First-principles data

According to r2SCAN, Ba2V2Se2OF2 (I4/mmm) (-0.75% uniaxial strain along [100]) (remark: not the ground state; without LO-TO splitting) has a highest Γ-point phonon frequency of 377 cm^-1.
According to HSE06, CsRb3Au2HCl (Pm) has an average distance between Cs and its 6 nearest neighbours of 3.495 angstrom and an average distance between Rb and its 6 nearest neighbours of 3.413 angstrom.
According to r2SCAN, TiW3 (C2/m) has an electronic density of states near the Fermi level (within about 0.4 eV) of 0.702 states/eV per atom.
According to PBEsol+SOC, MnPd5 (Cmmm) has a magnetic moment of 0.8 μB/atom.
At the rVV10 level, AuTeH (P-1) shows a lowest q = 0 optical phonon frequency ν_opt (minus sign if imaginary) of 32.33 cm^-1.
At the r2SCAN level, Sn6S2SeTe3 (C2/m) (on the lattice of Pb6S2SeTe3) shows an average nearest-neighbour interatomic distance of 2.919 angstrom and an average nearest-neighbor distance at the 6-coordinate Sn site of 3.150 angstrom.
According to PBEsol, BiGaO2S (P4mm) has an elastic constant C13 of 62.50 GPa, an elastic constant C33 of 136.1 GPa, an elastic constant C44 of 31.06 GPa, a ν (Hill average) of 0.316, an aggregate compressional wave velocity VP of 4.826 km s⁻¹ and a S-wave velocity of the polycrystalline material of 2.504 km s⁻¹.
According to PET-OMat-S (machine-learned potential), Zr3Ni2Ga (P4/mmm) has a G_VRH of 31.14 GPa, a Hill Young's modulus EH of 85.91 GPa, an elastic constant C11 of 144.3 GPa, an elastic constant C12 of 106.8 GPa, an elastic constant C13 of 102.0 GPa and an elastic constant C33 of 158.5 GPa.